{"formula": "Ir(001)/P4mm-PbZr0.5Ti0.5O3(001)/Ir(001) junction in short circuit", "case": "16 cation planes thick, ending in (Zr,Ti)O2 below and PbO above, ordered alloy, fcc Ir strained to fit the film, abrupt single-domain model, polarized away from the top interface, planes counted from the interface that the polarization points away from", "xc": "r²SCAN+rVV10", "remark": "not checked against measurements", "mean Bader charge per cation in cation plane 13 [e]": 1.40, "mean Bader charge per cation in cation plane 14 [e]": 2.46, "mean Bader charge per cation in cation plane 15 [e]": 1.40, "mean Bader charge per cation in cation plane 16 [e]": 2.19}
{"formula": "a shorted capacitor of tetragonal (P4mm) KNbO3 (001) between Rh-ended RhAl(001) electrodes", "case": "16 cation planes thick, ending in NbO2 below and KO above, CsCl-type RhAl strained to fit the film, abrupt single-domain model, polarized toward the top interface, reached by spontaneous reversal from the opposite polarity, planes counted from the interface that the polarization points away from", "xc": "r²SCAN+rVV10", "remark": "not checked against measurements; the electrode is strained by up to 5.6%", "mean Bader charge per cation in cation plane 13 [e]": 2.85, "mean Bader charge per cation in cation plane 14 [e]": 0.83, "mean Bader charge per cation in cation plane 15 [e]": 2.80, "mean Bader charge per cation in cation plane 16 [e]": 0.78}